Simulation summary

With DD-r2SCAN, we obtain for Ir on Si's site in α-quartz SiO2 (space group P3221) (net spin 1 μB at charge -2 and 2 μB at charge -3, in a metastable form at charge -2) (remark: a lower electronic state was found; the spin is unsure; an unsure charge correction; such values missed their lab check) a full width at half maximum of the emission band at 0 K for hole capture at charge -3 of 0.60 eV.
With DFT-r2SCAN, we obtain for Cr_{Si} in beta-Si3N4 (total spin moment of 3 μB in the -1 charge state and 4 μB in the -2 charge state) (remark: such values missed their lab check) a full width at half maximum of the emission band at 0 K for hole capture at charge -2 of 0.55 eV.
Calculations on H_{i} in ZrHfO4 (space group #7) (total spin moment of 0 μB in the +1 charge state and 1 μB in the 0 charge state) with DD-r2SCAN (remark: one charge is never the lowest (negative U); the host also self-traps holes; such values missed their lab check) yield a full width at half maximum of the emission band at 0 K for hole capture at charge 0 of 0.66 eV.
Calculations on W_{i} in diamond cubic Si (space group #227) (total spin moment of 1 μB in the +1 charge state and 0 μB in the 0 charge state) with DD-r2SCAN (remark: such values missed their lab check) yield an emission linewidth at 0 K for electron capture by the +1 charge state of 0.11 eV and a full width at half maximum of the emission band at 0 K for hole capture at charge 0 of 0.11 eV.
Calculations on the In_{Hf}-V_{O} associate in baddeleyite-type HfO2 (O site with 3 Hf ligands, mean bond length 2.08 Å, net spin moment 0 μB when the charge is -1 and 1 μB when it is -2) with DD-r2SCAN (remark: the host also self-traps holes; such values missed their lab check) yield a full width at half maximum of the emission band at 0 K for hole capture at charge -2 of 0.50 eV.
With DFT-r2SCAN, we obtain for V_{Al} in corundum (Al2O3) (net magnetization 2 μB (q = +1), 3 μB (q = 0), metastable geometry for q = +1) (remark: may be a broken-symmetry spin state; the spin is unsure; such values missed their lab check) an emission linewidth at 0 K for electron capture by the +1 charge state of 0.55 eV.
With DD-r2SCAN, we obtain for V_{O} in hexagonal La2O3 (on O bonded to 6 La at 2.73 Å on average, magnetization 0 μB per cell at charge +2 and 1 μB per cell at charge +1, not the lowest-energy form at charge +2) (remark: such values missed their lab check) an emission linewidth at 0 K for electron capture by the +2 charge state of 0.44 eV.
With HISS, we obtain for Re_{Si} in 4H-SiC (at the h site of Si, total magnetic moment 1 μ_B for q = 0 and 0 μ_B for q = -1) (remark: such values missed their lab check) a full width at half maximum of the emission band at 0 K for hole capture at charge -1 of 0.33 eV.
Calculations on P on O's site in InGaZnO4 (space group P2/m) (with its cations ordered, on the O site with 3 In + 1 Zn neighbours at a mean 2.12 Å, net spin 1 μB at charge +6 and 0 μB at charge +5) with DFT-HSE06 (remark: it has rearranged away from the named sites; one charge is never the lowest (negative U); an unsure charge correction; such values missed their lab check) yield an emission linewidth at 0 K for electron capture by the +6 charge state of 0.41 eV.
Calculations on W_{Ga} in monoclinic Ga2O3 (Ga site with 6 O ligands, mean bond length 2.00 Å, net spin moment 0 μB when the charge is +3 and 1 μB when it is +2) with DFT-HSE06 (remark: such values missed their lab check) yield an emission linewidth at 0 K for electron capture by the +3 charge state of 0.55 eV.
Calculations on a vacancy of B in cubic BAs (space group F-43m) (net spin 1 μB at charge -2 and 0 μB at charge -3) with HISS (remark: such values missed their lab check) yield an emission linewidth at 0 K for electron capture by the -2 charge state of 0.14 eV and a full width at half maximum of the emission band at 0 K for hole capture at charge -3 of 0.14 eV.
With DD-r2SCAN, we obtain for Te_{O} in monoclinic ZrO2 (space group #14) (O site with 3 Zr ligands, mean bond length 2.09 Å, net spin moment 1 μB when the charge is +1 and 0 μB when it is 0) (remark: it has rearranged away from the named sites; one charge is never the lowest (negative U); the host also self-traps holes; such values missed their lab check) a full width at half maximum of the emission band at 0 K for hole capture at charge 0 of 0.44 eV.